First-principles data

## Ca- and Nb-codoped o-Hf0.5Zr0.5O2 (Pca2₁), Ca at 6.25% and Nb at 12.5% of the cation sublattice, stress-free, one Hf13Zr13Nb4Ca2O64 SQS, homogeneous ferroelectric reversal, oxygen shifting across the cation planes via the Pbcm phase
r2SCAN+rVV10 results
remark: not checked against measurements
ferroelectric switching energy barrier: 136.4 meV per formula unit
energy of the switched state relative to the initial state, with the dopant sites unchanged: 3.2 meV per formula unit
spontaneous polarization P_s (half the switched charge along c): 67.4 μC/cm2

## gas-phase dissociative ionization e⁻ + SiH2(NMe2)2 → SiH2(NMe2)⁺ + NMe2 + 2 e⁻
PBE0-D3(BJ)//ωB97X-D3(BJ) results
remark: not checked against measurements
thermodynamic threshold (T = 0 K): 10.12 eV

## V_O in a-In-Ga-Zn-O (In:Ga:Zn = 1:1:2), 162-atom supercell, sample 3, E_F at the CBM, referenced to ½O2
HSE results
remark: a learned potential made the glass; not checked against measurements
formation energy of the most stable site plus percolation barrier for migration, charge +2: 3.61 eV

## reactant adduct in the vapor-phase ligand-exchange step SiF4 + AlCl3 → SiClF3 + AlCl2F, spin multiplicity 1
r2SCAN-D4//ωB97X-D3(BJ) results
remark: not checked against measurements
ΔH(298 K) relative to separated reactants: -31.5 kJ/mol

## (101)-oriented α-cristobalite SiO2 with 4.9 single surface silanol groups per square nanometer, etch step (*O)3Si(CF3) + HF(g) → (*O)2SiF(CF3) + *OH (HF breaking the Si-O back bond), A_cell = 1.63 nm²
r2SCAN+rVV10 results
remark: charges from the smooth valence density
sum of the Bader charges of the atoms from the gas phase at the TS: -0.10 e
total Bader charge Q of the gas-derived atoms in the adsorbed-product structure: -0.16 e

## clean C54-TiSi2(001) slab, surface Si atom (bonded to 2 Si and 4 Ti, and to Hf of the adsorbate; level with the adsorbate-free surface's top heavy atom) beside intact adsorbed HfCp(NMe2)3, coverage = 0.64/nm2
PBEsol ΔSCF on r2SCAN+rVV10 geometries results
remark: its lab check passed, but had no case like this; the thin slab distorts; the surface is metastable, as it has a lower form; partly dissociated, with a bond stretched by over 18%
silicon 2p3/2 electron binding energy below the Fermi level after calibration against a single experimental peak: 99.10 eV
E_B(Si 2p3/2) − E_B(substrate Si 2p3/2): -0.06 eV

## W (Im-3m), Ir on W's site at the top of the slip by 1/2[1-11] on (110)
r²SCAN results
QTAIM charge of Ir in the site adjacent to the fault plane: -1.30 e
d_min(Ir–X) at the site nearest the fault plane, X = any neighboring atom: 2.661 Å
Bader charge of Ir far from the fault: -1.32 e
Ir nearest-neighbour distance far from the fault plane: 2.77 Å
relaxation volume far from the fault: -1.3 Å3

## complexation reaction [Ru(OH)4(H2O)2] + HF ⇌ [RuF(OH)3(H2O)2] + H2O in aqueous medium
PBE0-D3(BJ)/SMD//B3LYP-D4 with 12 explicit outer waters results
remark: not checked against measurements, and ωB97M-V/SMD's mean absolute error on binding constants is 1.8 log units
logarithm of the equilibrium constant (log_10 K) at 25 °C: 1.3

## MgF2 surface with (110) orientation, ligand transfer F* + Hacac → acac* + HF, which hands acac to a top Mg atom (originally bonded to 5 F), 1.58 nm² slab cell
r2SCAN+rVV10 results
remark: not checked against measurements
E_ads of the reactant prior to reaction (more negative = stronger binding): -1.92 eV
final-state energy before desorption, relative to the separated reactants: 0.20 eV
energy of reaction from isolated reactants to desorbed products, with the surface in its most stable structure found: -0.35 eV

## elemental tantalum (Im-3m), uniaxial tension along [111] superimposed on a constant hydrostatic pressure of 4 GPa, other stress components relaxed, stress and strain relative to the hydrostatic state
RPBE results
remark: past the first instability in r2SCAN
true stress σ at a tensile strain of 22.5%: 23.9 GPa
true stress σ at a tensile strain of 25%: 25.6 GPa
true stress σ at a tensile strain of 27.5%: 27.1 GPa
true stress σ at a tensile strain of 30%: 28.3 GPa
true stress σ at a tensile strain of 32.5%: 29.0 GPa
true stress σ at a tensile strain of 35%: 29.3 GPa

## elementary step Ta(NH3)I2(ad) → TaI2(ad) + NH3(ad) on ε-TaN(10-11) terminated by N atoms
optB88-vdW//rev-vdW-DF2 results
remark: the same calculation in rev-vdW-DF2 missed its lab check
activation barrier relative to the adsorbed reactant: 1.17 eV

## diffusion of the Si self-interstitial along the coincidence interface of tetragonal MoSi2(110) with Ti(0001), 4:9 surface unit cells, twist angle 0.1°, in-plane strain in Ti of 2.8% and 2.5%
r²SCAN results
remark: this method missed its lab check; an idealized interface; metastable, as the host can rebuild around the defect; the defect probably lies lower away from the interface
ΔE_m ([-111]): 1.07 eV
migration barrier in the plane, perpendicular to [-111]: 1.07 eV
minimum migration barrier over directions, relative to the bulk value: 0.65 eV
migration barrier in the easiest direction minus the bulk's, plus the segregation energy: -4.42 eV

## strontium-doped ZrO2, antipolar orthorhombic phase (Pbca), 3.12% of cation sites doped, 1.56% of oxygen sites vacant as compensation, Zr31SrO63 SQS supercell, one configuration, matched to the polar phase's (111) plane at +1% biaxial strain, own lowest-energy orientation
HSE06 on r2SCAN+rVV10 geometries results
remark: not checked against measurements
calculated band gap E_g (counting any defect levels): 5.32 eV

## Si(111), with one H on each top Si atom, etch step (*Si)3Si(NH2) + H2O(g) → (*Si)2Si(NH2)(OH) + *SiH (H2O breaking the Si-Si back bond), 1.15 nm² cell
r2SCAN+rVV10 results
out-of-plane dipole change per cell at the transition state (relative to the surface before reaction, positive outwards): 0.20 e Å
TS Hirshfeld charge (reacting O atom): -0.14 e
TS Hirshfeld charge (reacting H atom): 0.06 e
outward dipole moment of the cell with the products adsorbed, relative to the unreacted surface: 0.08 e Å

## *CH3CHCH2 → *CH3CHCH + *H over Ru(0001)
RPBE//rev-vdW-DF2 results
remark: not checked against measurements
ΔE_rxn (species adsorbed separately): -0.35 eV

## an O vacancy with added NH near the interface of amorphous Al2O3 on amorphous InGaZnO4, 6.4 Å into the amorphous InGaZnO4 from interface 1
HISS results
remark: one site in one model; the passivant doesn't stay bonded at the defect; includes a wider rearrangement of the stack; the same calculation in HSE06 missed its lab check
thermodynamic transition level ε(+4/0) relative to the valence band maximum of amorphous InGaZnO4: 2.50 eV

## the first intermediate in the aqueous cleavage of the Si-N bond of Si(NH2)2(OH)-NHSiH3 (a cluster model of silicon nitride) by water (helped by F⁻), 3 further explicit waters, etchant at 1 mol/L, associative path; at this point: adduct
ωB97M-V/SMD//B3LYP-D4 results
Si(central)–N(leaving) Wiberg index: 0.73
IAO atomic charge at the Si centre: 1.72 e
net atomic charge of the leaving N from IAO population analysis: -1.19 e

## the reaction CH2CHCH* → C2H2* + CH2* on Si-terminated CoSi2(111)
r2SCAN+rVV10//rev-vdW-DF2 results
remark: not checked against measurements
ΔE_rxn (species adsorbed separately): -0.03 eV

## amorphous InGaZnO4 surface with OH at an areal density of 6.9 nm⁻², surface O atom (bonded to H and 2 Zn, and to Ga of the adsorbate; donating an H bond to Cl; 0.8 Å below the adsorbate-free surface's top heavy atom) beside reacted GaCl3 (split into Cl2Ga (on O) and Cl (on Zn)), coverage = 0.86/nm2
PBEsol ΔSCF on r2SCAN+rVV10 geometries results
remark: its lab check passed, but had no case like this; one small patch, and a learned potential made the glass; the surface is metastable, as it has a lower form; other products may be lower
O 1s binding energy (referenced to the vacuum level of the adsorbate-free surface, calibrated to one measured line): 537.12 eV
E_B(O 1s) − E_B(substrate O 1s): 2.48 eV

## HF-promoted aqueous hydrolysis of Si(OH)2F-F at the Si-F bond, associative attack at 1 molar etchant, with 3 more water molecules included explicitly
B3LYP-D4/C-PCM results
remark: this method missed its lab check
free energy rise between the two structures that determine the ωB97M-V barrier (25 °C): 50.8 kJ/mol

## diamond-cubic germanium (Fd-3m), complex formed by an O interstitial and a F interstitial, at the measured lattice, charge -1, atom: Ge with 1 O at 1.79 Å, 1 F at 2.13 Å and 3 Ge at 2.42 to 2.48 Å, 1.8 Å from the defect
HSE06 ΔSCF on r2SCAN geometries results
remark: such values missed their lab check; one k-point can split like atoms by about 0.3 eV; it made Ge-O's shifts about four times too small
Ge 2p binding energy shift with respect to the pristine bulk: -0.08 eV

## gas-phase ion-pair formation e⁻ + Sb(NMe2) → Sb⁻ + NMe2⁺ + e⁻
ωB97M-V//ωB97X-D3(BJ) results
remark: not checked against measurements; a ground state's spin is unsure; the ion is taken intact, though it has a lower isomer
thermodynamic threshold (T = 0 K): 9.63 eV

## hydroxylated m-HfO2(001) with 7.6 bridging OH groups per nm², reaction O-H* + Si2Cl6 → O-Si(SiCl3)Cl2* + HCl (first ligand exchange; SiCl3 = trichlorosilyl), in-plane supercell area 1.06 nm²
r2SCAN+rVV10 results
remark: this method missed its lab check on barriers; a higher saddle may lie on the way; a lower path may exist
transition-state energy relative to the adsorbed state: 1.89 eV
ΔE_TS with reactants at infinite separation as reference: -0.30 eV
reverse activation energy from an intermediate: 1.75 eV
energetic span of the reaction path, desorption included (largest rise from any state to a later one): 1.89 eV

## zinc-blende GaAs (F-43m), Si on Ga's site next to a vacancy of Ga, in the lowest form on its migration path
HSE results
remark: the same calculation in r2SCAN missed its lab check
P_min (q = -2, E_F at VBM), lowest principal value of the elastic dipole tensor P_ij (P > 0 for expansion): -9.3 eV
elastic dipole P_mid (intermediate eigenvalue, positive for outward expansion of the crystal), charge -2, E_F = VBM: -8.9 eV
largest elastic dipole eigenvalue at charge -2, Fermi energy at the valence-band maximum (positive if the lattice expands): -7.7 eV